{"formula": "MgNiN", "sg": "P4/mmm", "xc": "LDA", "average Fermi velocity [10⁵ m/s]": 3.374}